Calculated properties

| Formula | Space group | Case | Method | Remark | Electron affinity χ [eV] |
|---|---|---|---|---|---|
| FeSeS(010) slab | P2₁/c, #14 | 13.8 Å thick film | DFT (PBEsol) | - | 4.91 |
| Cu₂CdSiSe₃Te(010) slab | Cm, #8 | 12.3 Å thick film | hybrid DFT (HSE06) | - | 3.95 |
| ordered ZnS₀.₄Te₀.₆(100) slab | I4̄m2, #119 | 8.2 Å thick film | DFT (r2SCAN) | - | 3.43 |
| fluorite calcium difluoride(311) slab | - | 9.8 Å thick film | r2SCAN+rVV10 | - | 1.17 |
| MoSeTe | Pnnm, #58 | two-dimensional structure, layer count 3 | HSE06+D3 | - | 3.80 |
| Sn₂GeS₂Se₄ | - | bismuth dopant on a tin site in a sheet, Bi doping level: 7.14% | hybrid DFT (HSE06) | - | 5.94 |
| AcPtI | - | Br substituting for I in a sheet, 25% Br | revTPSS | doubtful | 4.07 |
| ZrS2 | P21/m | (100) surface, 19.2 Å film | r2SCAN+rVV10 | - | 4.91 |